Calculated properties

At the MACE-MPA-0 (machine-learned potential) level, neutral P_{Ni} in YNiP [P63/mmc] (36-atom cell, from the pure elements) shows a formation enthalpy of 0.97 eV.

At the r2SCAN+rVV10 level, Sr2HfBiO6 [P21/c] shows a ΔE_f of -2.83 eV atom⁻¹.

According to DFT-r2SCAN, BaCoNiP2(100) [I-4m2] (5.7 Å film) has a calculated energy gap of 0.00 eV.

At the LDA (VWN) level, RuIrO4(010) [Cmmm] (12.6 Å film) (remark: doubtful: it includes the strain energy of another functional's geometry) shows a specific surface energy of 1.76 J/m2.

At the PBEsol+DMFT level, neutral V_{Mn} in TiMn2O6 [P-31m] (27-atom cell) (remark: not the ground state) shows a largest local d moment surviving at long times in the paramagnet of 2.841 μB and a largest instantaneous d-shell magnetic moment of 3.078 μB.

According to DFT-HSE06, layered perovskite SRO214(100) [I4/mmm] (5.7 Å film) (remark: doubtful: it includes the strain energy of another functional's geometry) has a specific surface energy of 1.17 J/m2.

According to DFT-r2SCAN, Fe substituting for Co (site 3 of 4) in Ta2MoCo9 [P4/mmm] (1 in 36) has a cell length a of 3.584 Å, a length of lattice vector c of 10.76 Å, an average distance from the dopant site to its 12 nearest neighbors of 2.548 Å and an atomic volume change ΔΩ/Ω_0 of 0.042 %.

At the DFT-r2SCAN level, Re_{Sr} in tetragonal SrCuO2 (1 in 8) shows a density of electronic states g(E) within roughly 0.4 eV on either side of the Fermi level of 0.170 states/eV per atom and an electron spin polarization in an energy window around E_F of -16.33 %.

At the HISS+SOC level, Ti2TaNbAl11Hg [P4/mmm] shows a density of electronic states g(E) within roughly 0.4 eV on either side of the Fermi level of 0.306 states/eV per atom.

According to DFT-HSE06, ScMoO4F(110) [C2/m] (10.5 Å film) has a specific surface energy of 0.51 J/m2.

According to SCAN, Ca3AlO [Pm-3m] has a density of electronic states g(E) within roughly 0.4 eV on either side of the Fermi level of 0.524 states/eV per atom.

According to TM, Pt2Cu(010) [Cmcm] (11.5 Å film) has a density of electronic states g(E) within roughly 0.2 eV on either side of the Fermi level of 1.421 states/eV per atom.

At the GAM level, AgBi2F8(110) [C2/m] (10.5 Å film) (remark: doubtful: it includes the strain energy of another functional's geometry) shows a specific surface energy of 0.24 J/m2.

At the DFT-r2SCAN level, neutral In_{Ag} in Au3Ag2In [Pmmn] (24-atom cell) shows a density of electronic states g(E) within roughly 0.4 eV on either side of the Fermi level of 0.282 states/eV per atom.

According to DFT-HSE06, NaAuC2 [P4/mmm] has a cell length a of 3.794 Å, a length of lattice vector c of 5.209 Å, a volumetric mass density of 5.404 g cm⁻³, a mean nearest-neighbour distance of 1.802 Å and a mean interatomic distance between gold and its 2 nearest neighbouring atoms of 1.987 Å.

According to TM, neutral Al_{Rh} (site 1 of 2) in Ti6Rh7Al16 [Fm-3m] (29-atom cell) has a density of electronic states g(E) within roughly 0.4 eV on either side of the Fermi level of 0.419 states/eV per atom.

According to DFT-HSE06, Ag2CuNTe4 [P-421m] has a density of electronic states g(E) within roughly 0.4 eV on either side of the Fermi level of 0.216 states/eV per atom.

At the HISS level, germanium oxide(100) [C2/m] (13.7 Å film) (remark: doubtful: it includes the strain energy of another functional's geometry) shows a specific surface energy of 0.86 J/m2.

According to DFT-PBEsol, BaSr5O6 [C2/m] has a lowest zone-centre optic mode frequency (negative when imaginary) of 90.54 1/cm.

At the OFR2 level, Au substituting for Ir (site 3 of 3) in RuIr3 [C2/m] (1 in 24) shows a density of electronic states g(E) within roughly 0.4 eV on either side of the Fermi level of 0.937 states/eV per atom.

At the DFT-r2SCAN level, a film with its surfaces parallel to the (110) planes of Pd3Te (about 14 Å thick, with Zr for the outermost Pd) shows a calculated energy gap of 0.00 eV.

At the DFT-r2SCAN level, SrCa2Pt [Pnma] shows a cell length a of 7.952 Å, a unit-cell parameter b of 9.772 Å and a length of lattice vector c of 6.655 Å.

According to r2SCAN+D4, neutral V_{Au} (site 2 of 3) in Au5Cu3 [Cmmm] (32-atom cell) has a density of electronic states g(E) within roughly 0.4 eV on either side of the Fermi level of 0.281 states/eV per atom.

At the DFT-HSE06 level, K2NaLi3Ni2O4 [C222] (remark: doubtful) shows a calculated energy gap of 3.31 eV.